- monoclinic AlB4N3P2 (#8): r2SCAN+D3(BJ) volume 12.6 Å³/atom